{"compound": "α-AlF3(01-12) with one extra AlF3 formula unit", "system": "reaction Al* + 3 F* + 2 SiI4(g) → AlFI2(g) + 2 SiFI3(g) at the added Al atom (originally bonded to 5 F), surface unit cell of 1.92 nm²", "method": "rev-vdW-DF2//r2SCAN+rVV10", "remark": "r2SCAN+rVV10 missed its lab check on which materials etch", "overall reaction energy per removed atom [eV]": 2.54}
{"compound": "bulk In2O3", "space_group": "Ia-3", "system": "etch reaction 1/2 In2O3(s) + 3 Htfac(g) → In(tfac)3(g) + 1.5 H2O(g) (tfac = trifluoroacetylacetonate)", "method": "RPBE//r2SCAN+rVV10", "remark": "only r2SCAN+rVV10 has a lab check's verdict", "overall reaction energy per removed atom [eV]": -0.18}